the study of a defect in HSE06 (with r2SCAN+rVV10's lattice and size correction) gives a tellurium vacancy defect in Ag1 Cs1 Te1 in Pmma a distance of the deepest anion-vacancy transition level from the closest band edge in HSE06 of 0.67 eV and a donor ionisation energy EC − ED calculated with HSE06 of 1.54 eV.
the study of a defect in HSE06 (with r2SCAN's lattice and size correction) predicts that an oxygen vacancy defect in O5 Sc2 Ti1 in Cmc21 has a distance of the deepest anion-vacancy transition level from the closest band edge in HSE06 of 1.26 eV.
a hydrogen-like model (on r2SCAN's band mass) gives O vacancy in BaSrTi2O6 in I4mm (remark: a hydrogen-like estimate) a distance of the deepest anion-vacancy transition level from the closest band edge in HSE06 of 0.00 eV and a donor ionisation energy EC − ED calculated with HSE06 of 0.00 eV.
the study of a defect in HSE06 (with r2SCAN's lattice and size correction) predicts that an oxygen vacancy defect in O5 Ti1 Tm2 in Pnma (remark: 4f levels left out) has a distance of the deepest anion-vacancy transition level from the closest band edge in HSE06 of 1.53 eV.
a hydrogen-like model (on r2SCAN+rVV10's band mass) gives an antimony vacancy defect in ordered InSb0.75As0.25 in P-43m (remark: a hydrogen-like estimate) a distance of the deepest anion-vacancy transition level from the closest band edge in HSE06 of 0.00 eV and a donor ionisation energy EC − ED calculated with HSE06 of 0.00 eV.
the study of a defect in HSE06 (with r2SCAN's lattice and size correction) gives an oxygen vacancy defect in yttrium zirconate pyrochlore a distance of the deepest anion-vacancy transition level from the closest band edge in HSE06 of 1.15 eV and a donor ionisation energy EC − ED calculated with HSE06 of 1.15 eV.